Computed values

Q: What does PBEsol (partly with r²SCAN force constants) + T-matrix and Boltzmann transport give for Rh on In's site in ZnInGaO4 (space group R3m) (ordered model, neutral, 1e20 defects/cm³, averaged over directions) (remark: the same calculation in r2SCAN missed its lab check; the real, disordered material conducts heat much less well)?
A: The lattice thermal conductivity at 300 K (with only the defect's mass change) is 22.7 W/(m K) and the lattice thermal conductivity at 300 K (with only the defect's force-constant change) is 21.6 W/(m K).

Q: What does r²SCAN + T-matrix and Boltzmann transport give for substitutional Y on the Si site (Y_Si) in 4H-SiC (1×10²⁰ neutral defects per cm³ on Si k sites of the 4H polytype, 1 unpaired electron each, orientationally averaged) (remark: this method missed its lab check; leaves out scattering by the defect's spin or reorientation; rough, as its electronic state depends on the k-points)?
A: The lattice thermal conductivity at 300 K (with only the defect's mass change) is 201 W/(m K) and the lattice thermal conductivity at 300 K (with only the defect's force-constant change) is 165 W/(m K).

Q: What does r²SCAN + T-matrix and Boltzmann transport give for Mo on Ga's site in β-Ga2O3 (space group C2/m) (tetrahedral Ga site, charge +1, 2 unpaired electrons, no free-carrier scattering, 1e20 defects/cm³, axes b < c < a) (remark: this method missed its lab check on dopants that give free carriers; the defect's scattering is probably a little low; leaves out scattering by the defect's spin or reorientation)?
A: The lattice thermal conductivity at 300 K (along a) is 9.80 W/(m K), the lattice thermal conductivity at 300 K (along b) is 16.0 W/(m K) and the lattice thermal conductivity at 300 K (perpendicular to a and b) is 13.5 W/(m K).